{"compound": "gaseous SiHF", "system": "name: fluorosilylene", "method": "G0W0@ωB97X-D3(BJ)//ωB97X-D3(BJ)", "remark": "not checked against measurements", "binding energy of occupied level 6, counted from the highest, with levels of like energy grouped [eV]": 37.3}